DFT results

Formula	Case	Functional	Remark	Result
a-Ga-Zn-O (cation ratio Ga:Zn = 2:1)	O vacancy holding one H (charge 0; as H on metal; the missing O was bonded to 2 Ga and 1 Zn; nearest metals Zn at 1.7 Å, Ga at 2.1 Å, Ga at 2.5 Å, Ga at 3.0 Å and Ga at 3.2 Å)	r2SCAN	not checked against measurements; a learned potential made the glass; it may ionize in a larger cell; this form is never the stable one in HSE06	In, Ga and H hyperfine-induced ESR width (SD of the full spectrum about its centre) 115.9 mT; RMS field spread σ<sub>B</sub> of the whole In, Ga and H EPR hyperfine pattern about its center of gravity (largest single-nucleus contribution excluded) 3.0 mT; spin-density participation ratio normalised to a cell of about 170 atoms 0.026
amorphous InGaZnO4 of low density (5.24 g/cm³)	O vacancy holding one H (charge 0; as H on metal; the missing O was bonded to 2 In and 2 Zn; nearest metals Zn at 1.8 Å, Zn at 2.0 Å, Ga at 3.3 Å, In at 3.3 Å and In at 3.4 Å)	HSE06 on r2SCAN geometries	not checked against measurements; a learned potential made the glass; it may ionize in a larger cell; this form is never the stable one in HSE06	In, Ga and H hyperfine-induced ESR width (SD of the full spectrum about its centre) 579.1 mT; RMS field spread σ<sub>B</sub> of the whole In, Ga and H EPR hyperfine pattern about its center of gravity (largest single-nucleus contribution excluded) 19.4 mT; spin-density participation ratio normalised to a cell of about 170 atoms 0.025
a-Ga-Zn-O (cation ratio Ga:Zn = 1:1)	O vacancy holding one H (charge 0; as H on metal; the missing O was bonded to 3 Ga; nearest metals Ga at 1.6 Å, Ga at 2.0 Å, Ga at 2.1 Å, Zn at 3.2 Å and Zn at 3.3 Å)	LAK on r2SCAN geometries	not checked against measurements; a learned potential made the glass; it may ionize in a larger cell; this form is never the stable one in HSE06	In, Ga and H hyperfine-induced ESR width (SD of the full spectrum about its centre) 79.7 mT; RMS field spread σ<sub>B</sub> of the whole In, Ga and H EPR hyperfine pattern about its center of gravity (largest single-nucleus contribution excluded) 40.2 mT; spin-density participation ratio normalised to a cell of about 160 atoms 0.050